First-principles data

Within r2SCAN+rVV10, an S atom (bonded to O and 2 Cl) of intact adsorbed SOCl2 on Ru(0001), with a quarter layer of O in hcp hollows (2×2) (coverage 0.99 per nm²) (remark: at best metastable, as a reacted form is lower) is found to have an internuclear distance of the sulfur-oxygen bond of 1.48 Å, a shortest S–Cl bond length of 2.08 Å, a largest bonded S–Cl distance of 2.10 Å and a perpendicular height above the outermost heavy atom of the adsorbate-free substrate of 1.6 Å.